Calculated properties

Crystal; Symmetry; Case; Method; Result; lab value
InMgBiH6; P3m1; -; r2SCAN meta-GGA; formation enthalpy 0.28 eV per atom; -
PdNi3Ge4; Pm; -; DFT (PBEsol); V/N 13.8 Å³ per atom; -
SnSi3O8; C2/m; -; GW (G0W0@PBE); calculated direct gap Eg,dir 5.854 eV; -
Mo; Im-3m; -; DFT (PBE); "N(EF) 0.603 states/eV per atom; ⟨vF⟩ 7.964 10⁵ m/s; Voigt–Reuss–Hill shear modulus 120.5 GPa; VRH Young's modulus 313.1 GPa; elastic constant C11 464.0 GPa; elastic constant C12 157.5 GPa"; shear modulus 125.6 GPa (bcc, polycrystal, 298 K), Young's modulus 324 GPa (wire), C11 460 GPa (bcc), C12 176 GPa (bcc)
In2AlAs3; C2221; -; PET-OMAD-S+D3(BJ) (machine-learned potential); V/N 25.5 Å³ per atom; -
Sn5C3; Cm; -; PET-OMat-S (machine-learned potential); lowest q = 0 optical phonon frequency ν_opt (minus sign if imaginary) 28.80 cm-1; -
Sb6S2Se3Te4; Cm; -; PBE+D3(BJ); "unit-cell edge length a 21.22 Å; cell parameter along the b axis 4.097 Å; c-axis lattice parameter 9.838 Å; calculated density 6.144 g cm⁻³; average nearest-neighbor distance 2.867 Å; lattice parameter β (conventional cell) 103.0 °"; -
Sc2YN3; P-3m1; biaxial ε∥ = -1%, (10-10) plane; DFT (PBEsol); "mean density of states in a window of roughly ±0.2 eV centred on EF 0.031 states/eV per atom; E_strain 3.545 meV per atom; half-trace of the in-plane stress tensor (compression negative) -4.533 GPa"; -